The (010) surface of InZr4Sc in Cmmm (film 7.1 angstroms in thickness) was studied in DFT-r2SCAN, where its surface energy per unit area equals 1.99 J/m².
Within DFT-HSE06, the (10-10) surface of AlIn2PAs2 in P-3m1 (film 13.4 angstroms in thickness) (remark: doubtful: it includes the strain energy of another functional's geometry) is found to have a surface energy per unit area of 0.41 J/m².
The (100) surface of BaAgSn in P4/nmm (4.9 Å film) was studied in r²SCAN+SOC, where its surface energy per unit area equals 0.57 J/m².
Within DFT-HSE06, the (11-20) surface of CsBr3 in R-3m (16.0 Å film) is found to have a surface energy per unit area of 0.06 J/m².
The (010) surface of Bi2Rh2Y in Pmmn (film 9.5 angstroms in thickness) was studied in TM (remark: doubtful: it includes the strain energy of another functional's geometry), where its surface energy per unit area equals 0.99 J/m².
The (110) surface of SnIrHf in F-43m (film 6.7 angstroms in thickness) was studied in r²SCAN+SOC (remark: doubtful: it includes the strain energy of another functional's geometry), where its surface energy per unit area equals 1.76 J/m².
Within MACE-MPA-0 (machine-learned potential), the (100) surface of HfCoGe in Pnma (6.4 Å film) is found to have a surface energy per unit area of 2.16 J/m².
The (100) surface of PdLa2O2 in I4/mmm (film 3.9 angstroms in thickness) was studied in MACE-MPA-0 (machine-learned potential), where its surface energy per unit area equals 0.69 J/m².
Within DFT (LDA), the (100) surface of dititanium carbide (Ti2C) in Pnma (film 14.9 angstroms in thickness) (remark: doubtful: it includes the strain energy of another functional's geometry) is found to have a surface energy per unit area of 3.11 J/m².
Within r²SCAN+SOC, the (11-20) surface of InZnPtBa in R3m (film 6.7 angstroms in thickness) is found to have a surface energy per unit area of 0.74 J/m².
Within DFT-PBEsol, the (110) surface of RhPdZnGa in F-43m (17.0 Å film) is found to have a surface energy per unit area of 1.44 J/m².
The (11-20) surface of WNb2TaC4 in R3m (film 4.7 angstroms in thickness) was studied in PET-OMat-S (machine-learned potential), where its surface energy per unit area equals 2.67 J/m².
The (010) surface of VMgO3 in Cmcm (film 20.3 angstroms in thickness) was studied in HSE12s (remark: doubtful: it includes the strain energy of another functional's geometry), where its surface energy per unit area equals 0.84 J/m².
The (100) surface of Ga4InSb5 in Imm2 (film 8.8 angstroms in thickness) was studied in PET-OMAD-S (machine-learned potential), where its surface energy per unit area equals 0.48 J/m².
The (110) surface of CsCl-type RuV (film 4.2 angstroms in thickness) was studied in SOGGA (remark: doubtful: it includes the strain energy of another functional's geometry), where its surface energy per unit area equals 2.73 J/m².
The (0001) surface of AgYSSe in R-3m (film 10.9 angstroms in thickness) was studied in DFT-HSE06, where its surface energy per unit area equals 0.31 J/m².
Within SevenNet-l3i5 (machine-learned potential), the (0001) surface of Cu2Rh in P-3m1 (film 12.5 angstroms in thickness) is found to have a surface energy per unit area of 1.28 J/m².
The (100) surface of cesium tetrafluoroarsenate(III) (CsAsF4) in C2 (film 7.6 angstroms in thickness) was studied in DFT-HSE06, where its surface energy per unit area equals 0.07 J/m².
Within HSEsol, the (101) surface of Rb2TeBr6 in I4/m (6.2 Å film) (remark: doubtful: it includes the strain energy of another functional's geometry) is found to have a surface energy per unit area of 0.05 J/m².
Within r²SCAN+rVV10, the (10-11) surface of Al4Co3 in R-3m (film 10.2 angstroms in thickness) is found to have a surface energy per unit area of 2.31 J/m².
The (11-20) surface of Ni3Pt2Co in P3m1 (film 3.9 angstroms in thickness) was studied in DFT-r2SCAN, where its surface energy per unit area equals 2.16 J/m².
The (110) surface of SnPb5S6 in P2/m (film 10.8 angstroms in thickness) was studied in DFT-r2SCAN, where its surface energy per unit area equals 0.36 J/m².
The (100) surface of Ti4TaN4 in I4/m (10.0 Å film) was studied in HISS (remark: doubtful: it includes the strain energy of another functional's geometry), where its surface energy per unit area equals 2.51 J/m².
The (100) surface of ZnMgS2 in Pnma (film 9.4 angstroms in thickness) was studied in mBEEF (remark: doubtful: it includes the strain energy of another functional's geometry), where its surface energy per unit area equals 0.43 J/m².